reaction cyclo[CH(SiI₃)CHCHCHCH]* → cyclo[CH(SiI₂)CHCHCHCH]* + I* on Si-terminated NbSi₂(101̄2) by harmonic transition-state theory on r2SCAN+rVV10//rev-vdW-DF2 (remark: the same calculation in rev-vdW-DF2 missed its lab check on barriers; the surface itself rearranges; the barrier may be too low, as DFT didn't follow the whole path) -> log10(k_f/s⁻¹) at 200 °C 5.2, log10(k_f/s⁻¹) at 300 °C 6.6, log10(k_f/s⁻¹) at 400 °C 7.6, log10 of the reactive uptake coefficient per gas-surface collision at T = 300 °C 0.0
MoPt (Pmma), averaged over orientations, single crystal with fully diffuse surfaces by PBEsol + a Boltzmann size-effect model (remark: not checked against measurements; its bulk resistivity comes from a calculation that missed its lab check) -> thin-film resistivity at 295 K and 5 nm thickness 35.6 μΩ-cm, thin-film resistivity at 295 K and 10 nm thickness 29.4 μΩ-cm, thin-film resistivity at 295 K and 20 nm thickness 26.3 μΩ-cm, thin-film resistivity at 295 K and 50 nm thickness 24.5 μΩ-cm